{"compound": "La7Tl", "space_group": "Fm-3m", "system": "(111) surface", "method": "DFT-r2SCAN", "r2SCAN energy change on adsorption of CH₄ without dissociation [eV]": -0.18}
{"compound": "NaFe₂SbO₄(SO₄)₂", "space_group": "P1̄, #2", "method": "r2SCAN+rVV10", "net magnetization [μ_B/atom]": 0.00}